Computed values

With r²SCAN with a full core hole, we obtain for a hydroxyl's O at interstitial H (charge +1) in a-InGaZnO4 (low density, 4.75 g/cc) (remark: such values missed their lab check; a learned potential made the glass; some sites aren't minima in HSE06; some sites include a lasting rearrangement of the glass) an arithmetic mean of the oxygen K-edge onsets of 33 sites (defined at 0.25 Mb, 1 eV spectral broadening, energy axis calibrated with the measured ZnO peak) of 533.41 eV, a minimum O K-edge absorption onset over 33 sites (cross-section threshold 0.25 Mb, 1 eV broadening, calibrated to the measured ZnO peak) of 532.27 eV, a maximum O K-edge absorption onset over 33 sites (cross-section threshold 0.25 Mb, 1 eV broadening, calibrated to the measured ZnO peak) of 534.17 eV, a 1σ spread in the O K-edge onset energy across 33 sites of 0.40 eV, a mean E_onset at the O K edge (4 sites bonded to 1 Ga + 1 Zn, threshold 0.25 Mb, broadening 1 eV, calibrated to expt. ZnO peak) of 533.57 eV and a mean O K-edge absorption onset over the 4 sites bonded to 2 In (cross-section threshold 0.25 Mb, 1 eV broadening, calibrated to the measured ZnO peak) of 532.83 eV.